| formula | symmetry | method | volume [Å³/atom] |
|---|---|---|---|
| Y$_{3}$Pd$_{3}$Si$_{2}$Ge | P-62m | PET-OMat-S (machine-learned potential) | 19 |
| KTlI$_{2}$ | R-3m | HSE06 | 45 |